Simulation summary

1. gas-phase reaction WCl4(NMe2)2 → WCl3(NMe2)2 + Cl: PBE0-D3(BJ) W-Cl bond length to the leaving ligand in the reactant 2.335 Å, total Wiberg-Mayer bond order to the leaving ligand 0.78, relaxed force constant of the cleaved bond, before cleavage 172 N/m, q_Bader(leaving ligand) in the reactant -0.55 e, unrelaxed electronic dissociation energy 371 kJ mol⁻¹